First-principles data

perovskite barium zirconium trisulfide in Pnma | r2SCAN+rVV10 | zz component of the Ba electric-field-gradient tensor in its principal axis system: 4.10 ×10²¹ V/m² | EFG asymmetry (Ba): 0.86 | magnitude of the Ba quadrupole coupling constant: 23.4 MHz | maximum barium nuclear quadrupole resonance (NQR) frequency: 13.0 MHz | zz component of the Zr electric-field-gradient tensor in its principal axis system: 0.65 ×10²¹ V/m² | EFG asymmetry (Zr): 0.38
LiGe$_{3}$P$_{3}$ in Pmc2$_{1}$ | r2SCAN meta-GGA | E_above_hull: 3 meV per atom | energy of cohesion: 3.55 eV atom⁻¹ | volumetric mass density: 3.64 g/cm³